First-principles data

BiIr2Ca5 [Fmmm, orthorhombic] by DFT-PBEsol → density of states within about 0.4 eV of the Fermi level 0.427 states/eV per atom
Sn5Te7 [P-3m1] by rVV10 → density of states within about 0.4 eV of the Fermi level 0.599 states/eV per atom
Al3CuRu [I4mm, tetragonal] by DFT (r2SCAN) → density of states within about 0.4 eV of the Fermi level 0.273 states/eV per atom
VTa5CN5 [P3m1, trigonal] by TASK → density of states within about 0.4 eV of the Fermi level 0.267 states/eV per atom
Ru2CeP2 [I4/mmm, tetragonal], V_Ru^{0} defect, 25-atom host supercell by r2SCAN-L → density of states within about 0.4 eV of the Fermi level 1.218 states/eV per atom
MoVS3Se [Pmm2], neutral S-on-Se antisite, 24-atom cell by rVV10 → density of states within about 0.4 eV of the Fermi level 0.576 states/eV per atom
GaZn8Ni6 [R-3, rhombohedral] by hybrid DFT (HSE06) → density of states within about 0.4 eV of the Fermi level 0.372 states/eV per atom
alpha-MoB2 [P6/mmm], Ga substituting for Mo, 1 in 8 by r2SCAN+SOC → density of states within about 0.4 eV of the Fermi level 0.446 states/eV per atom
AlIrTh [P31m, trigonal] by mBEEF → density of states within about 0.4 eV of the Fermi level 0.623 states/eV per atom
Rh4ScLa2Ge3 [C222, orthorhombic] by r2SCAN+D3(BJ) → density of states within about 0.4 eV of the Fermi level 0.573 states/eV per atom
Ni15PtCo4 [P4/mmm, tetragonal], Ga_Co defect (site 1 of 2), 25% Ga-doped by DFT (r2SCAN) (remark: doubtful: the cell isn't fully relaxed) → density of states within about 0.4 eV of the Fermi level 1.012 states/eV per atom, spin polarisation near the Fermi level -67.12 %, net spin moment of the cell 15.7 μB, largest spin moment on one atom 2.020 μB
SnYMg14 [P-6m2, hexagonal], H_i^{0} defect, 32-atom host supercell by hybrid DFT (HSE06) → density of states within about 0.4 eV of the Fermi level 0.399 states/eV per atom
IrMoO6 [P4/mnc, tetragonal], Os_Ir defect, 1/4 substitution by DFT (r2SCAN) → density of states within about 0.4 eV of the Fermi level 0.341 states/eV per atom
AlPt3 [I4/mcm, tetragonal], Mg_Al defect, 25% Mg-doped by hybrid DFT (HSE06) → density of states within about 0.4 eV of the Fermi level 0.506 states/eV per atom
CoRu5 [P-3m1, trigonal] by DFT (r2SCAN) → density of states within about 0.4 eV of the Fermi level 0.858 states/eV per atom, spin polarisation near the Fermi level -8.03 %, largest spin moment on one atom 1.611 μB
MoVNb2 [F-43m, cubic], Hf_V defect, 1/8 substitution by hybrid DFT (HSE06) → density of states within about 0.4 eV of the Fermi level 0.967 states/eV per atom
Co2Pu [Fd-3m, cubic], Ru_Co defect, 25% Ru-doped by DFT (r2SCAN) → density of states within about 0.4 eV of the Fermi level 1.859 states/eV per atom, spin polarisation near the Fermi level 51.94 %, net spin moment of the cell 11.64 μB, largest spin moment on one atom 4.756 μB
Sn2InAg5Au4 [P3m1, trigonal], Sn_In^{0} defect, 48-atom host supercell by DFT-PBEsol → density of states within about 0.4 eV of the Fermi level 0.297 states/eV per atom
Ga6N2PAs3 [P1, triclinic], C_N defect (site 2 of 2), 1/4 substitution by DFT (LDA) → density of states within about 0.4 eV of the Fermi level 0.128 states/eV per atom
Pt4S6SeTe [P3m1, trigonal], V_S^{0} defect (site 2 of 6), 36-atom host supercell by rev-vdW-DF2 → density of states within about 0.4 eV of the Fermi level 0.276 states/eV per atom
C15 Rh2Sm by BEEF-vdW → density of states within about 0.4 eV of the Fermi level 2.656 states/eV per atom, spin polarisation near the Fermi level 74.92 %, largest spin moment on one atom 5.429 μB
Ta3Nb4N7 [I4/mmm] by vdW-DF-cx → density of states within about 0.4 eV of the Fermi level 0.442 states/eV per atom
MoHf5Si4 [P4/m, tetragonal], Mo_i^{0} defect, 30-atom host supercell by optB88-vdW → density of states within about 0.4 eV of the Fermi level 0.474 states/eV per atom
AlZr2C [R-3m, rhombohedral], V_Zr^{0} defect, 28-atom host supercell by HISS → density of states within about 0.4 eV of the Fermi level 0.357 states/eV per atom